{"compound": "non-crystalline In-Zn oxide of metal composition In:Zn = 1:1", "system": "O atom (neighbours Zn at 1.92 Å (which has 4 O), Zn at 2.00 Å (5 O), In at 2.09 Å (5 O), Zn at 2.16 Å (6 O)), quenched structure 6, no defects, broadening of 1 eV, energy axis shifted so the ZnO peak matches experiment", "method": "r²SCAN with half a core hole", "remark": "not checked against measurements; a learned potential made the glass", "O K-edge XAS peak cross-section (1st of 2 peaks) [Mb]": 1.04, "oxygen K-edge photoabsorption cross section at peak 2 of 2 [Mb]": 1.17}
{"compound": "ordered Hf0.5Zr0.5O2", "space_group": "No. 7", "system": "Rh-on-Hf substitution (RhHf), polar orthorhombic phase, Hf and Zr in alternate (001) planes, charge 0, spin 1/2, about C1 symmetry, nucleus: Zr with 7 O at 2.08 to 2.30 Å, 3.65 Å from the atom with the most spin", "method": "r²SCAN on HSE06 geometries", "remark": "hardly checked against measurements for such a metal; the isotropic part lacks core polarization; in a test radical the isotropic part was over 25% off the all-electron value", "b(⁹¹Zr) (axial hf coupling, A∥ = a + 2b) [MHz]": -1.68}
{"compound": "Co(acac)2 + SiHCl3 → Co(SiCl3)(acac) + Hacac (gas-phase silylation)", "system": "Hacac: acetylacetone (enol), acac: acetylacetonate", "method": "ωB97X-D3(BJ)", "TS entropy relative to separated reactants at 298 K and 1 bar, quartet path [J/(mol K)]": -160.4, "zero-point energy correction to the enthalpy of activation relative to separated reactants, quartet pathway [kJ mol⁻¹]": -6.6}
{"compound": "cubic diamond (carbon)", "system": "native C interstitial adjacent to substitutional Ge (C_i–Ge_C), charge -1, Cs symmetry, local vibrational mode: the 3rd highest of 5 found about its light atoms, mostly of atoms other than the defect's C", "method": "PBEsol at r²SCAN's lattice", "remark": "the defect has a further local mode, which wasn't calculated", "harmonic frequency ω [1/cm]": 1444}
{"compound": "GaN (gallium(III) nitride)", "space_group": "No. 186", "system": "indium on the gallium site at the undissociated basal-plane screw dislocation, Burgers vector 1/3⟨11-20⟩, line along ⟨11-20⟩, core structure: shuffle set, in the middle of a six-membered ring, one defect per 12.7 Å of line", "method": "r²SCAN", "remark": "this method missed its lab check in Si", "segregation energy to the dislocation for charge state 0, sign chosen so that positive means attraction [eV]": 0.81}
{"compound": "4H-carborundum", "system": "S-on-C substitution (SC), 4H polytype, charge +1, spin 1/2, on the hexagonal site of C, about Cs symmetry, nucleus: S with 4 Si at 2.18 to 2.31 Å, part of the defect, 2.31 Å from the atom with the most spin", "method": "PBEsol on HSE06 geometries", "remark": "the isotropic part lacks core polarization", "isotropic hyperfine parameter a for ³³S [MHz]": 53.1, "³³S axial hyperfine coupling constant b (where A∥ = a + 2b) [MHz]": 1.30}
{"compound": "gaseous InCl2(NMe3)", "system": "name: dichloro(trimethylamine)indium", "method": "G0W0@ωB97X-D3(BJ)//ωB97X-D3(BJ)", "remark": "not checked against measurements", "IE of occupied level 19, numbered from the top with degenerate levels merged [eV]": 24.1, "IE of occupied level 20, numbered from the top with degenerate levels merged [eV]": 24.6, "IE of occupied level 21, numbered from the top with degenerate levels merged [eV]": 24.6, "IE of occupied level 22, numbered from the top with degenerate levels merged [eV]": 24.6, "IE of occupied level 23, numbered from the top with degenerate levels merged [eV]": 24.7, "IE of occupied level 24, numbered from the top with degenerate levels merged [eV]": 24.7}
{"compound": "Ta (tantalum metal)", "space_group": "No. 136", "system": "Li interstitial defect (Li_i)", "method": "r²SCAN", "remark": "not checked against measurements", "solution energy of Li relative to bulk Li [eV]": 3.05}
{"compound": "substitutional germanium impurity at the Σ5 (210)[001] symmetric tilt grain boundary in face-centered cubic copper", "system": "1 Ge per 0.14 nm² of GB, tension ⊥ GB, 0 K, fixed lateral cell, 30-site bicrystal, min. lateral size 3.6 Å, GB–GB distance 12 Å, ε = 0 at the clean bicrystal's length", "method": "r²SCAN", "remark": "not fully relaxed", "maximum void radius (center to nearest nucleus) at 21% strain [Å]": 2.9, "maximum transverse slip between neighbouring atoms at 21% strain [Å]": 2.3}
{"compound": "gaseous S(OH)(OtBu)⁻", "system": "doublet, rearranged, anion of: (tert-butoxo)(hydroxo)sulfur", "method": "ωB97X-D3(BJ)", "ZPE correction [eV]": 3.803}
{"compound": "cubic yttrium(III) oxide", "space_group": "No. 206", "system": "native O interstitial adjacent to a Hf-on-Y substitution (O_i–Hf_Y), charge 0, spin 1/2, on the Y site with 6 O at a mean 2.28 Å, about C1 symmetry, nucleus: O with 1 Hf at 2.11 Å, 1 O at 2.16 Å and 3 Y at 2.29 to 2.52 Å, part of the defect and with the most spin", "method": "HSE", "remark": "this charge is never the stable one", "¹⁷O isotropic hyperfine coupling constant [MHz]": -54.2, "¹⁷O dipolar hyperfine coupling T (A∥ = a_iso + 2T) [MHz]": -94.9, "¹⁷O CQ [MHz]": -10.7, "η": 0.09, "Voronoi spin population of the atom [electrons]": 0.602, "PAW-sphere s spin population of the atom [electrons]": 0.011}
{"compound": "m-zirconium oxide", "system": "As-on-Zr substitution (AsZr), N↑ − N↓ equivalent to 0 μB at q = +1 and 1 μB at q = 0", "method": "DD-r²SCAN", "remark": "one charge is never the lowest (negative U); one vibration describes it poorly; the carrier changes its orbital on the way; the host also self-traps holes; such barriers missed their lab check, and real ones can be far lower", "classical hole-capture energy barrier from the crossing of the configuration-coordinate curves, initial charge 0 [eV]": 0.44, "activation barrier for capture of a hole at charge 0, Marcus model [eV]": 0.11}
{"compound": "monolayer puckered SnSe (free-standing) containing Si_Sn", "method": "HSE", "remark": "such sites, shapes and spins missed their lab check", "total magnetic moment (spin only) in charge state +2 [μB]": 0.0, "Si–Se bond length to the nearest neighbor (q = +2) [Å]": 2.26, "q_Bader(Si), charge state +2 [e]": 2.21, "total magnetic moment (spin only) in charge state +1 [μB]": 1, "Si–Se bond length to the nearest neighbor (q = +1) [Å]": 2.28, "q_Bader(Si), charge state +1 [e]": 1.55}
{"compound": "Mg-substituted GaP (F-43m, 3.12% Mg occupancy on the Ga site, 7.7×10²⁰ cm⁻³)", "system": "periodic charge-neutral doping, pristine r2SCAN lattice constants, SOC not included", "method": "LAK on r²SCAN geometries", "remark": "the same calculation in HSE06 missed its lab check", "m_opt (pristine host, rigid-band model, equal hole density) [m_e]": 0.486, "bare plasma energy for the same number of holes in the rigid bands of the undoped host [eV]": 1.48}
{"compound": "HfO2", "space_group": "Pca21", "system": "C on O's site next to Sc on Hf's site, charge 0, spin 1/2, on the O site with 3 Hf at a mean 2.10 Å, about C1 symmetry, nucleus: Sc with 6 O at 2.05 to 2.31 Å and 1 C at 2.21 Å, part of the defect, 2.21 Å from the atom with the most spin", "method": "HSE", "remark": "transition-metal guests' couplings missed their lab check; this charge is never the stable one; the electron may be partly the host's own", "smallest-magnitude principal value of the ⁴⁵Sc hyperfine tensor [MHz]": -2.88, "middle-magnitude principal ⁴⁵Sc HFCC [MHz]": -4.97, "largest-magnitude principal value of the ⁴⁵Sc hyperfine tensor [MHz]": 9.80, "core spin-polarisation part of the isotropic HFCC of scandium-45 [MHz]": -2.42}
{"compound": "theta-aluminium oxide", "system": "Mg-on-Al substitution adjacent to a Ga-on-Al substitution (MgAl–GaAl), charge 0, spin 1/2, on the Al site with 4 O at a mean 1.77 Å and the Al site with 6 O at a mean 1.93 Å, about C1 symmetry, nucleus: O with 3 Al at 1.76 to 1.90 Å, 2.92 Å from the atom with the most spin", "method": "HSE", "remark": "HSE06, which gave the structure, may spread the hole too far", "site-projected net spin of p character (PAW sphere) [electrons]": 0.035}
{"compound": "non-crystalline Ga-Zn oxide of metal composition Ga:Zn = 5:1", "system": "H atom (of a hydroxyl; nearest O at 0.973 and 2.08 Å; its O has Ga at 1.83 Å (which has 4 O), Ga at 2.06 Å (5 O)) at interstitial H (charge +1; as a hydroxyl; nearest metals Ga at 2.4 Å, Zn at 2.6 Å, Ga at 2.6 Å, Zn at 3.1 Å and Ga at 3.1 Å)", "method": "LAK on r²SCAN geometries", "remark": "such values missed their lab check, which had only other elements; a learned potential made the glass; includes a lasting rearrangement of the glass", "²H QCC (C_Q) [MHz]": 0.271, "quadrupole asymmetry parameter η": 0.10}
{"compound": "bare, distorted (100) surface of cubic TaN", "system": "C atom (bonded to 3 H and N; one of 6 alike) of intact adsorbed SiH(NMe2)3, areal coverage of 0.65 per square nanometer", "method": "r²SCAN ΔSCF on r²SCAN+rVV10 geometries", "remark": "not checked against measurements; the thin slab distorts; the surface is metastable, as it has a lower form; the slab is probably too thin, so it may be 0.4 eV off", "initial-state part of the C 1s shift (relative to C bonded to 3 H and N in gaseous SiH(NMe2)3, after adding the adsorbate-free surface's work function) [eV]": 0.73}
{"compound": "ligand-exchange pathway from TaH2Br3 + SiH4 to TaH3Br2 + SiH3Br in the gas phase", "method": "ωB97M-V//ωB97X-D3(BJ)", "remark": "not checked against measurements", "enthalpy change of the reaction at 298 K [kJ mol⁻¹]": 63.0, "ΔG_rxn (100 °C, 1 bar) [kJ mol⁻¹]": 52.2, "ΔG_rxn (200 °C, 1 bar) [kJ mol⁻¹]": 48.7, "ΔG_rxn (300 °C, 1 bar) [kJ mol⁻¹]": 45.0, "ΔG_rxn (400 °C, 1 bar) [kJ mol⁻¹]": 41.1}
{"compound": "the reaction TiBr4* + H* → TiBr3* + HBr* on Si-terminated C54-TiSi2(111) precovered with 17.6 H per nm²", "system": "1.36 nm² cell", "method": "harmonic transition-state theory on rev-vdW-DF2", "remark": "this method missed its lab check on clean surfaces' barriers; the surface itself rearranges; an adsorbed state may be short-lived; the layer has a lower arrangement that the search missed; the barrier may be too high, as the path starts above the reactants' lowest state; the layer rearranges into a higher form than its reference, and a lower one may exist; the search may have missed a lower arrangement of the layer; may include a further rebuilding of the surface; the path's real top is probably higher; only an estimate, as no saddle converged; may be too fast, as any rise to the separated fragments isn't counted", "log10 of the forward rate constant in site⁻¹ s⁻¹ at 200 °C and unit coverages": -10.1, "log10 of the forward rate constant in site⁻¹ s⁻¹ at 300 °C and unit coverages": -6.1, "log10 of the forward rate constant in site⁻¹ s⁻¹ at 400 °C and unit coverages": -3.2}
{"compound": "cassiterite (stannic oxide)", "system": "F-on-O substitution adjacent to an Al-on-Sn substitution (FO–AlSn), charge +1, spin 1/2, about Cs symmetry, nucleus: O with 1 Al at 1.93 Å and 2 Sn at 2.09 to 2.11 Å, 2.66 Å from the atom with the most spin, mean of 2 alike", "method": "r²SCAN on HSE06 geometries", "remark": "in a test radical the isotropic part was over 25% off the all-electron value", "¹⁷O isotropic hyperfine coupling constant [MHz]": -11.6, "¹⁷O dipolar hyperfine coupling T (A∥ = a_iso + 2T) [MHz]": -13.5}
{"compound": "4-atom Mg cluster on H-terminated Ru(0001), H in fcc sites at full monolayer coverage", "system": "most stable three-dimensional or standing geometry", "method": "r²SCAN+rVV10", "shortest Mg-Mg internuclear distance in the cluster [Å]": 2.91, "closest contact with a surface H atom [Å]": 2.02, "cluster charge by Bader (QTAIM) partitioning [e]": 3.06, "Hirshfeld net spin population N↑ − N↓ of the cluster [μB]": 1.4, "adhesion energy from a single-point free-cluster reference at the supported geometry (positive if bound) [eV]": 4.65}
{"compound": "ZnO (zinc(II) oxide)", "system": "interstitial Au (Au_i) diffusion, path: the lowest for long-range travel, charge +1", "method": "HSE", "remark": "not checked against measurements", "migration barrier [eV]": 1.09}
{"compound": "fivefold-coordinated site on ScF3(100)", "system": "ligand transfer F* + In(CH3)3 → CH3* + InF(CH3)2, which hands CH3 to a top Sc atom (originally bonded to 5 F), periodic surface cell, 1.62 nm² in area", "method": "rev-vdW-DF2//r²SCAN+rVV10", "remark": "not checked against measurements", "energy of adsorption before the reaction step (negative if bound) [eV]": -1.21, "ΔE_rxn (separated reactants → separated products, lowest-energy surface configuration found) [eV]": 1.61}